crystal  symmetry  system  functional  wire-grid polarisation extinction ratio for 193 nm light [dB]  transmittance of the wire-grid polariser at a wavelength of 193 nm [%]
Sb4Te3  No. 166  gap: HSE06, wavelength: 193, period: 100, width: 30, height: 150  Meep, on r2SCAN  12.0  24
Ga16Au10Na5  No. 176  -  Meep, on r2SCAN  9.0  23
Bi2ZnK4  No. 166  -  Meep, on r2SCAN+rVV10 with the gap of HSE06  2.5  16
K2Te3O7  No. 2  -  Meep, on r2SCAN with the gap of HSE06  27.8  32
PdTmP  No. 62  -  Meep, on r2SCAN+rVV10  27.3  28
AlZn2Sc3  No. 65  -  Meep, on r2SCAN  19.7  36
SnV6O12  R-3  -  Meep, on r2SCAN  34.1  24
FeB-type manganese monoboride  No. 62  gap: HSE06, wavelength: 193, period: 100, width: 30, height: 150  Meep, on r2SCAN  24.0  29